Computed values

Compound  Symmetry  System  Theory  Remark  Result  expt.
zinc-blende cadmium sulphide  F-43m  Ta interstitial (Ta<sub>i</sub>)  HSE06  a lower state may be missing; spin-orbit coupling matters here, and is left out; less sure for a partly filled d or f shell; an unsure finite-size correction; this method missed its lab check  (4+/5+) charge transition level above the VBM 0.45 eV; (4+/5+) charge transition level below the CBM 1.66 eV  -
ferroelectric lithium niobate  -  Cr interstitial (Cr<sub>i</sub>)  DD-RSH-CAM  a lower state may be missing; less sure for a partly filled d or f shell; a charge may not be stable; the guest may have taken a host atom's site; this method missed its lab check  (3+/4+) charge transition level above the VBM 1.49 eV; (3+/4+) charge transition level below the CBM 4.80 eV  -
GaAl7N8  Cm  As on Ga's site, an ordered alloy  HSE06  the host's gap may be too narrow  (0/2+) charge transition level above the VBM 3.24 eV; (0/2+) charge transition level below the CBM 1.99 eV; (2−/0) charge transition level above the VBM 4.53 eV; (2−/0) charge transition level below the CBM 0.70 eV  -
substitutional defect Re_W in an unsupported 2H-WSe<sub>2</sub> sheet one monolayer thick  -  -  rev-vdW-DF2  such values missed their lab check  (0/+) charge transition level above the VBM 0.96 eV; (0/+) charge transition level below the CBM 0.63 eV; vacuum-referenced (+1/0) charge transition level -4.35 eV; (−/0) charge transition level above the VBM 1.61 eV; (−/0) charge transition level below the CBM -0.01 eV; vacuum-referenced (0/-1) charge transition level -3.70 eV  -
β-silicon nitride  -  Ta incorporated on the Si sublattice (TaSi), μ<sub>tot</sub>(q = +1) = 0 μB, μ<sub>tot</sub>(q = 0) = 1 μB  HSE06  -  (0/+) charge transition level above the VBM 3.07 eV; (0/+) charge transition level below the CBM 2.69 eV  -
wurtzite AlN  P63mc  Si on N's site, in its lowest form at each charge  DD-r²SCAN  not checked against measurements  (−/0) charge transition level above the VBM 3.49 eV; pressure coefficient of the (0/-1) charge transition level with respect to the valence band edge 11 meV/GPa; linear pressure coefficient of E<sub>CBM</sub> − ε(0/-1) 33 meV/GPa  -
wurtzite BeO  P63mc  Co on Be's site  HSE06  less sure for a partly filled d or f shell; the host's gap may be too narrow; this method missed its lab check  (0/+) charge transition level above the VBM 1.96 eV; (0/+) charge transition level below the CBM 7.61 eV; (−/0) charge transition level above the VBM 6.56 eV; (−/0) charge transition level below the CBM 3.01 eV; (2−/−) charge transition level above the VBM 8.70 eV; (2−/−) charge transition level below the CBM 0.87 eV  -
germanium  -  substitutional Mn dopant (MnGe), μ<sub>tot</sub>(q = 0) = 3 μB, μ<sub>tot</sub>(q = -1) = 4 μB  DD-r²SCAN  may be a broken-symmetry spin state; depends on the cell's size  (−/0) charge transition level above the VBM 0.22 eV; (−/0) charge transition level below the CBM 0.49 eV  Ge (Fd-3m): defect level above the valence band 0.16 eV (for Mn, acceptor, deep level), defect level below the conduction band 0.37 eV (for Mn, acceptor, Hall and photoconductivity)
tetragonal tin monoxide  -  Cu interstitial (Cu<sub>i</sub>)  DD-RSH-CAM + a hydrogenic model with r²SCAN's band mass  an unsure finite-size correction; a lower state may be missing; less sure for a partly filled d or f shell; the host's gap may be too wide; this method missed its lab check  (0/+) charge transition level above the VBM 0.49 eV; (0/+) charge transition level below the CBM 0.01 eV  -
Ga_Se defect in a free-standing GaSe monolayer  -  -  r²SCAN+rVV10 with spin–orbit coupling  such values missed their lab check  (+/2+) charge transition level above the VBM -0.57 eV; (+/2+) charge transition level below the CBM 3.14 eV; vacuum-referenced (+2/+1) charge transition level -6.63 eV; (0/+) charge transition level above the VBM 0.36 eV; (0/+) charge transition level below the CBM 2.21 eV; vacuum-referenced (+1/0) charge transition level -5.70 eV  -
gallium nitride  -  Si–vacancy complex (SiGa–VN), μ<sub>tot</sub>(q = +3) = 1 μB, μ<sub>tot</sub>(q = +2) = 0 μB, q = +2 in a metastable atomic configuration  HISS  one charge is never the lowest (negative U); the pair isn't bound at some charges; this method missed its lab check  (2+/3+) charge transition level above the VBM 0.90 eV; (2+/3+) charge transition level below the CBM 3.15 eV  -
magnesium oxide  -  S incorporated on the O sublattice (SO)  DD-RSH-CAM  the host's gap may be too wide  (3+/4+) charge transition level above the VBM 0.53 eV; (3+/4+) charge transition level below the CBM 8.00 eV; (+/3+) charge transition level above the VBM 1.39 eV; (+/3+) charge transition level below the CBM 7.13 eV; (0/+) charge transition level above the VBM 1.73 eV; (0/+) charge transition level below the CBM 6.80 eV  -
O interstitial in amorphous In-Ga-Zn-O (In:Ga:Zn = 4:2:3)  -  at a site where it rests at charge 0 as a peroxide ion, with O bonded to Ga at 1.96 Å, Zn at 2.07 Å, and O bonded to Zn at 2.19 Å, In at 2.29 Å, In at 2.37 Å  HSE06  a learned potential made the glass; not checked against measurements, and a related check on crystals missed; one site in one model  (2−/0) charge transition level above the VBM 1.80 eV  -
a vacancy of Se beside a vacancy of Se in the same plane in free-standing monolayer GeSe (puckered)  -  -  r²SCAN+rVV10  the same atoms are lower as another defect; such values missed their lab check  (0/+) charge transition level above the VBM 0.02 eV; (0/+) charge transition level below the CBM 1.59 eV; vacuum-referenced (+1/0) charge transition level -4.97 eV; (−/0) charge transition level above the VBM 1.25 eV; (−/0) charge transition level below the CBM 0.36 eV; vacuum-referenced (0/-1) charge transition level -3.74 eV  -
4H-silicon carbide  -  C–H complex (C<sub>Si</sub>–H<sub>i</sub>), lowest-energy configuration for each charge state  HSE06  its two charges lie on unlike sites or axes; not checked against measurements  (0/+) charge transition level above the VBM 1.46 eV; pressure coefficient of the (+1/0) charge transition level with respect to the valence band edge 5 meV/GPa; linear pressure coefficient of E<sub>CBM</sub> − ε(+1/0) -3 meV/GPa  -
Sn_ad on free-standing ML 2H-MoTe<sub>2</sub>  -  -  rev-vdW-DF2  such values missed their lab check  (+/2+) charge transition level above the VBM -0.20 eV; (+/2+) charge transition level below the CBM 1.31 eV; vacuum-referenced (+2/+1) charge transition level -5.28 eV; (0/+) charge transition level above the VBM 0.44 eV; (0/+) charge transition level below the CBM 0.67 eV; vacuum-referenced (+1/0) charge transition level -4.64 eV  -